First-principles data

[r2SCAN+rVV10] Sr2ZnO3 (Immm): hole mass (harmonic mean over directions) = 1.672 m_e